Calculated properties

[r²SCAN] interstitial B at a Σ9 (221)[1-10] symmetric tilt grain boundary in CsCl-prototype RuAl, area per solute atom of 0.80 nm² (remark: not checked against measurements): lowest segregation energy relative to an interstitial site in bulk RuAl (negative = favored) = -1.78 eV